According to transition-state theory on r2SCAN+rVV10, bis(cyclopentadienyl)ruthenium adsorbed on methylated amorphous SiO2 (a model of SiOCH), with 2.8 Si-CH3 and 1.4 OH per nm² (1.45 nm² cell, gas at 10 Pa) (remark: not checked against measurements; one patch of a glass that a learned potential made; the slab may have a lower form) has a base-10 logarithm of the equilibrium fractional coverage of the intact adsorbate at 250 °C, without reactions of -6.1. At the r2SCAN-D4//ωB97X-D3(BJ) level, the gas-phase ion-pair formation e⁻ + CFBr2 → CBr2⁺ + F⁻ + e⁻ (remark: not checked against measurements) shows a thermodynamic threshold (T = 0 K) of 9.70 eV. According to PBEsol ΔSCF on r2SCAN geometries, an N atom (bonded to 5 Ti at 2.09 to 2.15 Å and 1 La at 2.84 Å; bonded to the added La; in the electrode's outer plane) at La on Hf's site (2.8 Å into the monoclinic HfO2(010) from the electrode's outer plane) in a stack of MIM structure with a monoclinic HfO2(010) dielectric and TiN(001) electrodes (remark: atoms' shifts narrowly missed their lab check; one small model of the interface; the stack has a lower, rebuilt form) has a N 1s CLS vs. the same atom with the defect absent of -0.01 eV, a N 1s chemical shift due to initial-state effects, relative to the same atom in the defect-free system of -0.01 eV and a final-state term of ΔE_B(N 1s) relative to the same atom in the defect-free model of 0.00 eV. According to r2SCAN-D4/SMD//B3LYP-D4, the aqueous cleavage of the Si-N bond of SiF3-N(SiH3)2 (a cluster model of silicon nitride) by water (helped by NH4⁺) (3 further explicit waters, etchant at 1 mol/L, an alternative to the lowest path found, associative path) (remark: this method missed its lab check; ωB97M-V's Si-N barriers are far below those from measured etch rates) has a Gibbs energy of activation at 25 °C taken as the largest increase from the reactants or any preceding minimum of 40.1 kJ/mol. According to RPBE//rev-vdW-DF2, an adlayer of iPr-dad on Co/Si-terminated CoSi(100) (1.56 nm² cell, iPr-dad: 1,4-diisopropyl-1,4-diazabutadiene) (remark: not checked against measurements) has a mean energy of adsorption per adsorbed species at 0.6 nm⁻² (more negative = stronger binding, zero = unbound) of -0.52 eV, a mean energy of adsorption per adsorbed species at 1.3 nm⁻² (more negative = stronger binding, zero = unbound) of -0.23 eV, a mean energy of adsorption per adsorbed species at 1.9 nm⁻² (more negative = stronger binding, zero = unbound) of 0.28 eV and a mean energy of adsorption per adsorbed species at 2.6 nm⁻² (more negative = stronger binding, zero = unbound) of 1.01 eV. According to ωB97M-V//ωB97X-D3(BJ), gaseous SiCpH (name: (cyclopentadienyl)hydridosilicon) has a Si 3p AO contribution to the ionized MO (vertical ionization) of 47 %, a Si 3s AO contribution to the ionized MO (vertical ionization) of 30 %, a H 1s AO contribution to the ionized MO (vertical ionization) of 15 %, a C 2p AO contribution to the ionized MO (vertical ionization) of 5 % and a root-mean-square (RMS) radius of the orbital from which the electron is removed in vertical ionization of 1.7 Å. According to r²SCAN, a Ga atom (bonded to 5 O; to 4 O without the defect; 2.53 Å from the defect) at interstitial H (charge -1; as a hydroxyl; nearest metals Ga at 2.5 Å, Ga at 2.5 Å, Ga at 2.5 Å, In at 2.5 Å and Ga at 3.1 Å) in amorphous In-Ga oxide (In:Ga = 1:1) (remark: not checked against measurements; a learned potential made the glass; metals trap two of the electrons, and in HSE06 such forms are almost never as stable as charge +1; includes a lasting rearrangement of the glass; without the cell's charged background, about 0.2 eV higher per unit of positive charge; with the core hole its sign may differ) has an initial-state gallium 1s core-electron binding energy minus its mean value in the film without defects of -0.18 eV and an initial-state Ga 1s core-level binding energy shift relative to the same atom in the defect-free structure of -0.19 eV. At the ωB97M(2)//PBE0-D3(BJ) level, the gas-phase reaction Zr(NMe2)3(OCH2CF3) → Zr(NMe2)3 + OCH2CF3 (remark: not checked against measurements) shows a BDE_298 of 506.0 kJ/mol.